Simulation summary

At the r2SCAN meta-GGA level, F-43m SiGe containing 7.3×10²⁰ cm⁻³ of Be_Si defects (3.12% of Si sites) (ordered alloy, periodic array of neutral dopants, at the undoped r2SCAN lattice, no spin-orbit coupling) (remark: not checked against measurements) shows a hole–dopant scattering potential (rms matrix element × cell volume) for states 0.57 Å⁻¹ apart and 0.34 eV from the band edge of 87 eV Å³. At the PBEsol on rescaled r2SCAN geometries level, the substitutional Al-Ti pair (both on Ru sites) in Ru (P63/mmc, #194) (96-site supercell) (remark: not checked against measurements; only an order of magnitude, with no vibrational entropy) shows a log₁₀ K_pair at 100 °C (dilute-limit equilibrium ratio of pair concentration to the product of isolated-solute concentrations, all per host atom) of 1.7 and a log₁₀ K_pair at 400 °C (dilute-limit equilibrium ratio of pair concentration to the product of isolated-solute concentrations, all per host atom) of 1.4. At the ωB97M-V/SMD//B3LYP-D4 level, the aqueous cleavage of the Si-Si bond of SiH2-Si on an edge of a ten-atom cage cut from silicon and capped with H, as on a (100) face (a cluster model of silicon) by acid hydrolysis with H3O⁺ (3 further explicit waters, etchant at 1 mol/L, direct path with no adduct) (remark: this method missed its lab check; probably too high, as the hydronium must stay beside the bond) shows a Gibbs free energy of association of the separated reactants into the reactant complex at 25 °C of 33.9 kJ mol⁻¹, a free-energy barrier from the separated reactants for Si–O bond formation and Si–Si bond cleavage with 2 hydrogen transfers at 25 °C of 170.2 kJ mol⁻¹ and a Gibbs energy ΔG of the post-reactive complex relative to the reactants at infinite separation (25 °C) of 5.6 kJ mol⁻¹. At the r2SCAN on HSE06 geometries level, a zirconium–germanium defect pair (Zr_{Y}–Ge_{Y}) in cubic Y2O3 (Ia-3, #206) (charge +1, spin 1/2, on the Y site with 6 O at a mean 2.28 Å and the Y site with 6 O at a mean 2.28 Å, about C1 symmetry, nucleus: O with 1 Ge at 1.84 Å and 3 Y at 2.33 to 2.44 Å, 1.84 Å from the atom with the most spin) (remark: this charge is never the stable one) shows an oxygen-17 quadrupole coupling constant (QCC) of -4.37 MHz and a site spin magnetisation (Voronoi-cell integration) of 0.082 electrons.